Relaxed structures from a DFT study of these cases:
- an O vacancy with added 2 H near the interface of amorphous La2O3 on amorphous HfO2
- an O vacancy near the interface of amorphous La2O3 on amorphous HfO2

They can include metastable forms and reference structures, such as a clean host or a free molecule. Learned potentials proposed many of the starting structures, and made any amorphous part.

A periodic cell (H2Hf40La36O133, charge +1, net moment 1 μB), relaxed in HSE06:
211
Lattice="11 0 0 0 11 0 0 0 24.8596" pbc="T T T"
La 1.949 9.288 0.029
O 4.453 6.196 0.303
Hf 9.649 7.178 0.297
O 8.267 2.22 0.36
La 1.165 4.806 0.421
O 0.542 7.532 0.805
La 7.604 10.613 0.886
O 0.729 10.932 0.879
La 4.48 1.99 1.107
La 7.577 4.403 1.398
O 8.859 8.602 1.4
O 0.272 3.029 1.53
O 5.927 8.638 1.533
O 9.49 5.699 1.685
O 2.883 8.656 1.983
O 6.074 0.646 2.314
O 4.346 3.743 2.542
La 4.06 6.008 2.75
O 1.585 5.637 2.865
La 0.835 0.81 2.972
O 6.446 5.856 2.976
La 4.582 9.822 3.109
O 3.309 0.874 3.212
La 0.881 7.888 3.202
La 7.833 7.75 3.321
O 9.543 0.302 3.475
O 8.123 3.524 3.494
La 10.609 4.218 3.593
La 7.6 1.284 4.079
O 9.868 7.793 4.399
O 6.736 9.493 4.438
O 1.121 9.95 4.384
O 1.101 2.636 4.497
La 3.55 2.812 4.572
O 3.96 8.319 4.891
La 6.578 4.664 5.01
O 4.202 5.133 5.018
O 5.879 2.467 5.529
La 9.948 10.042 5.602
O 7.4 6.689 5.714
O 10.14 4.32 5.828
La 2.714 10.442 6.105
O 8.525 0.843 6.225
La 5.832 8.401 6.251
O 0.801 7.383 6.548
La 2.84 6.395 6.622
La 9.662 6.47 6.624
O 2.882 1.853 6.676
La 0.574 2.6 6.852
O 5.122 10.47 7.104
O 0.675 10.747 7.073
La 6.667 1.18 7.49
O 9.313 8.747 7.58
O 1.798 4.441 7.686
O 3.123 8.637 7.727
O 4.479 5.583 8.155
La 3.906 3.294 8.335
La 0.707 8.794 8.46
O 6.494 3.028 8.941
O 9.593 5.911 8.945
O 0.587 2.24 9.262
La 4.322 9.832 9.293
O 7.483 0.141 9.525
O 4.284 1.145 9.577
La 8.222 8.922 9.593
La 0.546 4.797 9.896
La 7.771 4.82 9.94
O 1.752 6.988 10.002
O 2.151 10.148 10
La 9.687 1.061 10.226
La 3.936 6.291 10.225
O 10.298 9.627 10.308
O 2.98 3.968 10.455
O 9.488 3.457 10.572
La 2.108 1.273 10.742
O 6.944 7.107 10.752
La 6.035 1.725 11.115
H 6.306 7.675 11.202
O 4.106 8.404 11.533
O 5.998 3.965 11.572
La 1.339 8.761 11.734
O 8.253 1.376 12.123
O 0.055 1.255 12.199
O 7.725 9.607 12.306
O 3.815 1.566 12.371
O 0.961 4.646 12.443
O 8.29 5.296 12.376
O 10.801 7.127 12.375
O 4.436 5.78 12.563
La 9.666 3.323 12.907
La 3.171 3.794 12.888
La 8.659 7.658 13.024
Hf 6.448 5.095 13.15
O 2.021 10.664 13.209
Hf 4.266 7.645 13.383
Hf 8.041 0.062 13.581
O 6.009 0.796 13.628
O 2.249 7.456 13.558
H 7.237 3.236 13.675
O 6.307 7.172 13.708
Hf 0.746 6.146 13.812
Hf 3.842 0.324 14.013
Hf 0.38 0.541 14.114
O 9.843 9.878 14.118
O 4.411 9.402 14.445
O 9.566 1.503 14.527
O 1.302 2.267 14.601
O 5.29 4.217 14.604
O 10.602 4.577 14.759
O 2.403 4.998 14.913
O 7.785 5.71 15.018
O 10.252 7.224 15.016
O 4.114 1.956 15.096
Hf 6.21 2.312 15.105
O 4.499 7.005 15.502
O 7.634 8.934 15.487
O 7.511 0.689 15.666
Hf 6.586 7.125 15.838
O 2.705 10.823 15.904
Hf 1.115 3.677 15.98
Hf 9.698 8.954 16.048
O 8.001 3.19 16.095
Hf 4.109 4.872 16.186
Hf 9.426 5.5 16.183
O 10.965 10.993 16.179
Hf 3.941 9.096 16.445
O 5.135 0.04 16.48
Hf 9.259 1.439 16.669
O 2.889 3.413 16.907
O 0.419 5.662 16.906
O 5.42 2.944 16.955
O 8.677 7.21 17.079
Hf 6.828 10.239 17.069
Hf 3.732 1.495 17.216
O 10.67 2.89 17.172
O 2.235 8.358 17.213
O 5.905 5.533 17.28
O 5.734 8.445 17.273
O 8.824 10.433 17.447
Hf 1.423 10.326 17.548
O 3.342 6.027 17.667
O 10.834 8.93 17.725
Hf 7.106 3.65 17.881
O 1.81 1.357 18.041
O 8.744 4.891 18.043
O 7.904 1.797 18.235
Hf 1.425 6.593 18.335
O 3.484 10.335 18.251
O 1.409 4.514 19.035
Hf 4.82 6.235 19.018
O 6.229 10.321 19.004
O 10.116 1.042 19.173
O 4.57 1.681 19.177
Hf 0.558 2.631 19.191
Hf 8.867 6.519 19.217
O 8.453 8.499 19.245
Hf 9.842 9.999 19.33
O 0.92 10.284 19.555
O 6.833 6.506 19.69
O 10.838 6.962 19.657
O 7.006 3.401 19.875
O 4.417 4.543 19.88
Hf 4.451 10.789 19.962
O 2.711 6.639 20.103
O 4.769 7.945 20.099
Hf 6.667 8.633 20.174
O 9.931 3.309 20.321
Hf 8.434 1.852 20.361
Hf 5.235 2.836 20.817
O 8.459 10.751 20.784
O 1.707 2.616 20.863
Hf 2.416 4.674 20.855
O 3.132 9.651 21.138
O 10.337 9.136 21.243
O 9.061 5.877 21.294
O 5.715 9.963 21.417
O 0.631 5.228 21.518
Hf 1.213 9.967 21.471
O 4.108 1.062 21.675
O 6.693 1.675 21.661
O 7.556 7.967 21.821
Hf 10.812 7.044 21.937
Hf 3.597 7.666 21.852
O 3.709 3.498 22.081
Hf 10.113 4.056 22.284
O 6.099 4.255 22.291
O 9.083 2.216 22.415
O 1.529 8.15 22.428
Hf 7.338 5.957 22.478
Hf 8.561 9.601 22.538
O 2.984 5.862 22.593
O 1.107 0.435 22.722
O 5.367 6.709 22.691
Hf 2.455 2.043 22.878
Hf 5.002 10.756 23.13
O 9.701 8.119 23.344
O 0.645 3.143 23.379
O 8.383 4.418 23.414
Hf 7.259 2.595 23.474
Hf 4.488 4.794 23.625
O 4.112 8.862 23.639
O 10.6 5.784 23.674
O 6.707 9.487 23.824
O 9.088 10.774 23.963
O 3.381 0.62 24.155
O 6.064 1.014 24.232
O 7.422 6.658 24.426
O 3.065 3.466 24.473
La 10.462 1.493 24.593
Hf 5.699 7.79 24.617
O 5.867 3.658 24.736

A periodic cell (H2Hf40La36O133), relaxed in HSE06:
211
Lattice="11 0 0 0 11 0 0 0 24.8596" pbc="T T T"
La 1.955 9.255 0.052
O 4.441 6.192 0.298
Hf 9.62 7.16 0.295
O 8.262 2.221 0.355
La 1.121 4.786 0.447
O 0.517 7.52 0.798
La 7.596 10.596 0.911
O 0.723 10.905 0.874
La 4.446 1.973 1.11
La 7.548 4.404 1.401
O 8.829 8.56 1.423
O 0.26 2.991 1.53
O 5.901 8.641 1.541
O 9.513 5.628 1.628
O 2.866 8.606 2.007
O 6.037 0.633 2.308
O 4.245 3.729 2.516
La 3.999 6.015 2.763
O 1.521 5.628 2.883
La 0.776 0.783 2.974
O 6.391 5.842 2.967
O 3.261 0.835 3.227
La 0.799 7.877 3.196
La 4.562 9.792 3.167
O 9.459 0.27 3.414
La 7.746 7.76 3.37
O 8.076 3.524 3.491
La 10.558 4.197 3.609
La 7.545 1.281 4.074
O 9.804 7.759 4.397
O 1.042 9.921 4.375
O 1.028 2.601 4.496
O 6.698 9.493 4.467
La 3.479 2.799 4.569
O 3.941 8.236 4.9
La 6.503 4.666 5.013
O 4.123 5.102 4.991
O 5.819 2.472 5.511
La 9.857 10.025 5.608
O 7.335 6.674 5.715
O 10.088 4.323 5.831
La 2.642 10.448 6.099
O 8.492 0.872 6.204
La 5.775 8.37 6.402
La 2.76 6.436 6.587
La 9.597 6.469 6.633
O 0.703 7.404 6.557
O 2.809 1.865 6.678
La 0.515 2.59 6.882
O 5.059 10.523 7.031
O 0.574 10.74 7.062
La 6.625 1.212 7.475
O 9.132 8.753 7.55
O 1.748 4.456 7.692
O 3.008 8.703 7.654
O 4.438 5.611 8.037
La 3.862 3.344 8.316
La 0.612 8.817 8.478
O 6.535 3.067 8.903
O 5.848 8.212 8.856
O 9.651 5.953 8.961
O 0.559 2.18 9.238
La 4.282 9.906 9.243
O 7.402 0.155 9.516
O 4.292 1.231 9.551
La 8.014 8.883 9.591
La 7.889 4.766 9.935
La 0.671 4.888 9.9
O 1.921 7.02 9.966
O 2.069 10.212 9.972
La 4.264 6.563 10.068
La 9.69 0.961 10.217
O 10.21 9.591 10.288
O 2.959 3.903 10.417
O 9.561 3.442 10.574
La 2.099 1.331 10.739
H 7.106 6.935 10.896
La 6.041 1.742 11.083
O 6.048 3.985 11.555
O 4.024 8.54 11.568
La 1.458 8.741 11.699
O 8.264 1.376 12.103
O 0.053 1.218 12.194
O 7.724 9.618 12.298
O 3.831 1.612 12.371
O 1.016 4.659 12.435
O 8.368 5.297 12.38
O 4.54 5.874 12.441
O 10.877 7.136 12.355
La 3.267 3.903 12.767
La 9.724 3.305 12.879
La 8.724 7.691 12.967
Hf 6.513 5.138 13.12
O 2.043 10.665 13.215
Hf 4.327 7.69 13.351
Hf 8.04 0.075 13.567
O 6.026 0.823 13.615
O 2.319 7.438 13.571
H 7.278 3.261 13.664
O 6.365 7.203 13.713
Hf 0.791 6.155 13.807
Hf 3.853 0.353 13.994
Hf 0.387 0.51 14.096
O 9.841 9.871 14.11
O 4.448 9.437 14.445
O 9.569 1.492 14.518
O 1.296 2.232 14.604
O 5.31 4.252 14.556
O 10.634 4.58 14.742
O 2.438 4.984 14.89
O 7.803 5.703 15.018
O 10.274 7.23 14.998
O 4.149 1.958 15.107
Hf 6.234 2.343 15.079
O 4.531 7.02 15.482
O 7.652 8.949 15.504
O 7.507 0.702 15.666
Hf 6.613 7.133 15.827
Hf 1.142 3.663 15.946
O 2.727 10.834 15.912
Hf 9.712 8.954 16.042
O 8.026 3.196 16.087
Hf 4.129 4.871 16.159
Hf 9.451 5.498 16.163
O 10.978 10.974 16.168
Hf 3.965 9.105 16.433
O 5.146 0.032 16.51
Hf 9.271 1.442 16.645
O 5.442 2.966 16.936
O 2.907 3.414 16.898
O 0.443 5.666 16.888
O 8.707 7.209 17.07
Hf 6.847 10.243 17.073
Hf 3.746 1.497 17.207
O 10.691 2.886 17.157
O 2.251 8.362 17.196
O 5.922 5.539 17.271
O 5.752 8.446 17.277
O 8.844 10.448 17.447
Hf 1.44 10.322 17.545
O 3.356 6.027 17.645
O 10.847 8.927 17.725
Hf 7.127 3.657 17.873
O 1.823 1.356 18.043
O 8.766 4.894 18.03
O 7.93 1.807 18.23
Hf 1.438 6.599 18.318
O 3.49 10.327 18.263
O 1.417 4.518 19.025
Hf 4.831 6.238 18.998
O 6.244 10.327 19.011
O 10.135 1.04 19.196
O 4.585 1.685 19.169
Hf 0.564 2.635 19.177
Hf 8.881 6.523 19.204
O 8.461 8.503 19.235
Hf 9.854 9.999 19.329
O 10.847 6.961 19.648
O 0.933 10.271 19.554
O 6.844 6.507 19.68
O 7.013 3.405 19.867
O 4.425 4.55 19.87
Hf 4.462 10.793 19.96
O 2.717 6.644 20.088
O 4.778 7.943 20.092
Hf 6.674 8.634 20.167
O 9.934 3.313 20.315
Hf 8.443 1.851 20.358
Hf 5.241 2.842 20.81
Hf 2.42 4.68 20.842
O 8.464 10.747 20.786
O 1.708 2.621 20.855
O 3.143 9.655 21.147
O 10.34 9.134 21.246
O 9.062 5.881 21.286
O 5.721 9.959 21.419
O 0.635 5.226 21.512
Hf 1.22 9.962 21.473
O 4.115 1.065 21.67
O 6.698 1.68 21.653
Hf 3.606 7.666 21.845
O 7.558 7.966 21.816
Hf 10.813 7.04 21.937
O 3.708 3.499 22.069
Hf 10.114 4.053 22.279
O 6.091 4.258 22.289
O 9.085 2.21 22.413
O 1.532 8.145 22.427
Hf 7.334 5.955 22.469
Hf 8.556 9.598 22.542
O 2.99 5.863 22.576
O 1.098 0.442 22.708
O 5.369 6.714 22.689
Hf 2.45 2.048 22.868
Hf 4.996 10.749 23.129
O 9.694 8.111 23.346
O 0.634 3.137 23.378
O 8.376 4.415 23.398
Hf 7.255 2.589 23.475
Hf 4.475 4.789 23.627
O 4.108 8.856 23.644
O 10.594 5.778 23.661
O 6.703 9.474 23.83
O 9.075 10.761 23.978
O 3.371 0.618 24.143
O 6.061 1.005 24.226
O 7.415 6.647 24.425
O 3.049 3.462 24.457
La 10.458 1.476 24.586
Hf 5.691 7.785 24.625
O 5.853 3.645 24.733

A periodic cell (H2Hf40La36O133), relaxed in HSE06:
211
Lattice="11 0 0 0 11 0 0 0 24.8596" pbc="T T T"
La 1.963 9.219 0.065
O 4.465 6.176 0.312
Hf 9.608 7.119 0.299
O 8.283 2.211 0.37
La 1.153 4.756 0.495
O 0.522 7.469 0.779
La 7.606 10.537 0.938
O 0.773 10.899 0.914
La 4.477 1.999 1.027
La 7.556 4.355 1.503
O 8.863 8.507 1.477
O 5.941 8.592 1.548
O 0.271 2.983 1.551
O 9.495 5.606 1.66
O 2.84 8.594 2.019
O 5.943 0.59 2.257
O 3.962 3.671 2.476
La 4.009 5.958 2.866
La 0.719 0.727 3.045
O 1.476 5.649 2.991
O 6.356 5.725 3.071
La 0.702 7.861 3.164
La 4.551 9.724 3.195
O 9.421 0.207 3.407
La 7.705 7.66 3.418
O 8.087 3.47 3.567
O 3.152 0.592 3.676
La 10.541 4.181 3.663
La 7.467 1.234 4.054
O 0.906 9.848 4.439
O 9.758 7.673 4.454
O 6.676 9.438 4.465
O 0.948 2.553 4.562
La 3.434 2.761 4.597
O 3.96 8.074 4.87
O 4.153 4.986 5.083
La 6.504 4.565 5.301
O 5.745 2.333 5.358
La 9.766 10.009 5.624
O 7.288 6.692 5.795
O 10.059 4.345 5.877
La 2.57 10.589 6.053
O 8.355 0.814 6.182
La 5.726 8.388 6.432
La 2.705 6.535 6.556
La 9.551 6.472 6.696
O 0.621 7.424 6.704
O 2.757 1.946 6.808
La 0.451 2.675 6.96
O 5.025 10.59 6.998
O 0.467 10.888 7.066
La 6.552 1.291 7.481
O 2.954 8.843 7.612
O 9.104 8.75 7.646
O 1.72 4.55 7.716
O 6.47 3.619 7.961
O 4.363 5.849 8.007
La 3.909 3.51 8.26
La 0.586 8.956 8.455
O 5.777 8.357 8.9
O 9.576 5.743 9.028
La 4.242 10.11 9.209
O 0.241 2.411 9.376
O 4.595 1.427 9.477
O 7.363 0.149 9.605
La 7.665 4.685 9.693
La 7.937 8.853 9.672
La 0.757 5.098 9.892
O 1.909 7.139 9.929
La 4.317 6.753 10.047
O 2.014 10.398 9.958
La 9.608 0.851 10.281
O 2.877 3.878 10.345
O 10.194 9.493 10.383
O 8.415 2.827 10.644
La 1.993 1.535 10.652
H 6.827 6.716 10.792
La 6.186 1.672 11.311
O 5.809 3.954 11.46
O 3.982 8.636 11.567
La 1.41 8.766 11.664
O 0.041 1.358 12.17
O 7.581 9.273 12.211
O 3.755 1.553 12.29
O 8.283 5.204 12.284
O 10.901 7.01 12.259
O 1.025 4.579 12.383
O 4.474 5.938 12.395
O 8.407 1.011 12.505
La 3.316 3.88 12.683
La 9.488 3.223 12.866
Hf 6.388 5.132 13.004
La 8.769 7.441 12.961
Hf 4.294 7.759 13.339
O 1.894 10.511 13.268
H 7.131 3.099 13.522
O 2.308 7.424 13.543
O 5.924 0.691 13.647
Hf 7.756 10.6 13.642
O 6.306 7.166 13.683
Hf 0.836 6.084 13.753
Hf 0.271 0.471 13.995
Hf 3.614 0.45 13.997
O 9.771 9.932 14.078
O 1.761 1.891 14.413
O 4.383 9.525 14.435
O 5.328 4.3 14.533
O 10.628 4.595 14.682
O 2.372 4.838 14.808
O 10.219 2.017 14.866
O 7.884 5.777 14.924
O 10.318 7.27 14.926
O 4.183 2.044 15.075
Hf 6.232 2.177 15.158
O 7.651 8.999 15.374
O 7.792 0.688 15.531
O 4.487 7.094 15.468
Hf 1.039 3.313 15.596
Hf 6.603 7.12 15.776
Hf 9.754 8.963 16.027
O 2.866 10.862 16.001
O 7.956 3.163 16.087
Hf 4.047 4.757 16.125
Hf 9.51 5.558 16.147
O 0.062 10.857 16.11
Hf 3.948 9.029 16.391
O 5.466 0.507 16.521
Hf 9.358 1.486 16.763
O 2.725 3.329 16.804
O 0.362 5.829 16.921
O 5.324 3.137 16.962
O 8.691 7.271 17.013
Hf 6.901 10.32 17.069
Hf 3.76 1.552 17.212
O 10.793 2.962 17.193
O 5.942 5.61 17.221
O 2.264 8.34 17.187
O 5.79 8.561 17.158
O 8.874 10.415 17.435
O 3.367 5.969 17.612
Hf 1.484 10.308 17.557
O 10.873 8.924 17.739
Hf 7.093 3.717 17.844
O 8.755 4.922 17.982
O 1.867 1.296 18.103
O 7.874 1.811 18.206
O 3.622 10.285 18.214
Hf 1.45 6.576 18.321
O 10.144 1.059 18.968
O 1.461 4.553 19.044
Hf 4.843 6.231 18.968
O 6.314 10.317 19.005
Hf 0.64 2.672 19.126
O 4.611 1.69 19.175
Hf 8.924 6.522 19.198
O 8.515 8.496 19.256
Hf 9.892 10.004 19.318
O 6.875 6.512 19.644
O 0.954 10.284 19.567
O 10.879 6.962 19.683
O 7.046 3.437 19.844
O 4.47 4.55 19.857
Hf 4.516 10.786 19.942
O 2.787 6.643 20.091
O 4.817 7.952 20.051
Hf 6.714 8.613 20.162
Hf 8.462 1.873 20.328
O 9.995 3.264 20.305
Hf 5.279 2.845 20.805
O 8.561 10.801 20.782
O 1.755 2.636 20.853
Hf 2.462 4.69 20.857
O 3.184 9.653 21.13
O 9.085 5.865 21.267
O 10.371 9.138 21.261
O 5.775 9.958 21.411
O 0.67 5.219 21.523
Hf 1.257 9.95 21.479
O 6.753 1.701 21.623
O 4.16 1.057 21.666
Hf 3.645 7.663 21.827
O 7.597 7.966 21.815
Hf 10.837 7.03 21.946
O 3.754 3.5 22.061
Hf 10.156 4.036 22.289
O 6.127 4.253 22.311
O 9.117 2.204 22.419
O 1.568 8.13 22.415
Hf 7.371 5.949 22.475
Hf 8.597 9.601 22.544
O 3.028 5.867 22.579
O 1.132 0.431 22.711
O 5.402 6.713 22.677
Hf 2.475 2.049 22.844
Hf 5.022 10.735 23.124
O 0.658 3.116 23.394
O 8.414 4.411 23.392
O 9.708 8.098 23.355
Hf 7.302 2.592 23.478
Hf 4.504 4.795 23.63
O 4.127 8.848 23.646
O 10.617 5.754 23.666
O 6.724 9.461 23.84
O 9.104 10.728 24.014
O 3.406 0.626 24.141
O 6.098 1.005 24.188
O 3.071 3.459 24.424
O 7.438 6.639 24.426
La 10.487 1.459 24.616
Hf 5.701 7.764 24.632
O 5.87 3.637 24.765

A periodic cell (H2Hf40La36O133, charge -1, net moment 1 μB), relaxed in HSE06:
211
Lattice="11 0 0 0 11 0 0 0 24.8596" pbc="T T T"
La 1.935 9.213 0.066
O 4.437 6.171 0.316
Hf 9.595 7.108 0.321
O 8.268 2.198 0.378
La 1.164 4.759 0.504
O 0.502 7.468 0.821
La 7.603 10.546 0.934
O 0.702 10.87 0.866
La 4.409 1.939 1.108
O 8.817 8.511 1.449
O 0.273 2.979 1.53
La 7.498 4.35 1.538
O 5.893 8.592 1.566
O 9.454 5.6 1.678
O 2.847 8.586 2.004
O 5.999 0.583 2.264
O 4.041 3.728 2.45
La 4.04 5.986 2.868
La 0.742 0.746 2.978
O 1.481 5.634 2.985
O 6.36 5.754 3.058
O 3.232 0.794 3.18
La 0.764 7.86 3.206
La 4.536 9.756 3.171
O 9.453 0.193 3.424
La 7.699 7.678 3.415
O 8.091 3.459 3.581
La 10.521 4.177 3.645
La 7.491 1.218 4.063
O 9.771 7.761 4.424
O 6.639 9.447 4.449
O 1.06 9.902 4.389
O 0.962 2.545 4.51
La 3.452 2.759 4.537
O 3.934 8.092 4.86
O 4.144 4.971 5.085
O 5.737 2.291 5.313
La 6.499 4.533 5.39
La 9.839 10.018 5.617
O 7.301 6.702 5.748
O 10.077 4.371 5.853
La 2.622 10.511 6.11
O 8.407 0.833 6.205
La 5.74 8.367 6.421
La 2.683 6.491 6.522
O 0.638 7.487 6.596
O 2.778 1.921 6.708
La 9.554 6.511 6.657
La 0.466 2.618 6.89
O 5.056 10.56 7.009
O 0.559 10.797 7.039
La 6.606 1.329 7.49
O 3.016 8.76 7.629
O 9.089 8.794 7.596
O 1.663 4.499 7.71
O 6.496 3.71 7.792
O 4.265 5.785 8.006
La 3.809 3.475 8.258
La 0.617 8.893 8.492
O 5.835 8.22 8.896
O 9.516 5.978 8.975
O 0.463 2.114 9.2
La 4.364 10.015 9.207
O 4.418 1.393 9.472
La 8.008 8.861 9.643
O 7.131 10.991 9.567
La 7.812 4.592 9.677
La 0.595 4.969 9.928
La 4.212 6.68 10.04
O 1.8 7.111 9.993
O 2.128 10.258 9.958
La 9.616 1.033 10.181
O 10.207 9.647 10.286
O 2.821 3.86 10.397
O 9.607 3.523 10.597
La 2.064 1.389 10.65
H 6.602 6.457 10.99
La 6.027 1.55 11.226
O 5.964 3.865 11.331
O 4.007 8.591 11.584
La 1.397 8.803 11.701
O 8.289 1.31 12.134
O 0.086 1.275 12.184
O 3.787 1.544 12.365
O 0.985 4.686 12.432
O 8.313 5.321 12.369
O 4.384 5.859 12.377
O 10.836 7.147 12.373
O 7.716 9.534 12.366
La 3.178 3.862 12.732
Hf 6.399 5.134 12.82
La 9.669 3.354 12.868
La 8.709 7.614 13.117
Hf 4.276 7.685 13.331
O 2.013 10.627 13.287
H 7.207 3.234 13.512
Hf 8.068 0.019 13.604
O 6.026 0.79 13.622
O 2.278 7.493 13.573
O 6.291 7.144 13.67
Hf 0.796 6.179 13.807
Hf 3.824 0.336 14.014
Hf 0.377 0.557 14.076
O 9.847 9.892 14.14
O 9.569 1.519 14.531
O 5.34 4.298 14.472
O 4.441 9.423 14.457
O 1.339 2.244 14.595
O 10.64 4.6 14.746
O 2.445 4.982 14.857
Hf 6.25 2.377 15.032
O 10.352 7.271 15.031
O 4.177 1.963 15.095
O 7.918 5.855 15.05
O 4.478 7.006 15.461
O 7.684 8.887 15.531
O 7.51 0.685 15.662
Hf 6.538 7.102 15.768
Hf 1.149 3.673 15.939
O 2.748 10.858 15.944
O 8 3.202 16.046
Hf 4.141 4.864 16.108
Hf 9.762 8.973 16.092
O 10.994 0.004 16.184
Hf 9.515 5.552 16.201
Hf 3.957 9.111 16.445
O 5.155 0.021 16.531
Hf 9.278 1.445 16.644
O 5.446 3.002 16.899
O 2.918 3.421 16.876
O 0.518 5.655 16.884
Hf 6.856 10.217 17.06
Hf 3.774 1.516 17.204
O 10.699 2.896 17.153
O 5.939 5.553 17.222
O 8.923 7.255 17.175
O 2.252 8.371 17.221
O 5.743 8.425 17.25
O 8.845 10.451 17.462
O 3.381 6.012 17.631
Hf 1.457 10.363 17.578
O 10.883 8.995 17.779
Hf 7.139 3.669 17.853
O 8.77 4.905 18.026
O 1.852 1.385 18.057
O 7.943 1.834 18.22
Hf 1.478 6.598 18.331
O 3.498 10.326 18.287
O 1.437 4.517 19.035
Hf 4.851 6.239 18.983
O 6.262 10.303 19.005
O 10.136 1.064 19.183
O 4.623 1.688 19.162
Hf 0.575 2.647 19.184
Hf 8.922 6.539 19.21
O 8.491 8.52 19.289
Hf 9.869 10.029 19.363
O 6.864 6.521 19.637
O 0.95 10.332 19.597
O 10.888 6.961 19.662
O 7.025 3.425 19.855
O 4.45 4.556 19.867
Hf 4.488 10.798 19.967
O 2.743 6.637 20.086
O 4.793 7.931 20.099
Hf 6.688 8.621 20.177
O 9.948 3.328 20.329
Hf 8.456 1.877 20.369
Hf 5.267 2.85 20.814
O 8.494 10.775 20.818
O 1.718 2.622 20.861
Hf 2.44 4.679 20.851
O 3.17 9.653 21.164
O 9.082 5.889 21.309
O 10.36 9.133 21.271
O 5.748 9.961 21.425
O 0.656 5.223 21.526
Hf 1.243 9.957 21.494
O 4.139 1.063 21.667
O 6.725 1.703 21.652
O 7.56 7.957 21.831
Hf 3.627 7.655 21.857
Hf 10.827 7.03 21.965
O 3.726 3.495 22.063
Hf 10.135 4.053 22.305
O 6.104 4.255 22.31
O 9.105 2.21 22.429
O 1.553 8.13 22.438
Hf 7.351 5.947 22.496
O 3.01 5.854 22.579
Hf 8.567 9.585 22.557
O 1.103 0.442 22.714
O 5.38 6.704 22.702
Hf 2.459 2.047 22.863
Hf 4.999 10.731 23.137
O 0.651 3.126 23.392
O 8.394 4.41 23.407
O 9.694 8.09 23.371
Hf 7.268 2.587 23.508
Hf 4.489 4.775 23.648
O 10.619 5.756 23.685
O 4.108 8.837 23.657
O 6.699 9.454 23.85
O 9.074 10.744 23.995
O 3.371 0.605 24.136
O 6.065 0.996 24.21
O 3.057 3.439 24.438
O 7.414 6.635 24.441
La 10.46 1.468 24.591
Hf 5.681 7.759 24.646
O 5.858 3.631 24.763
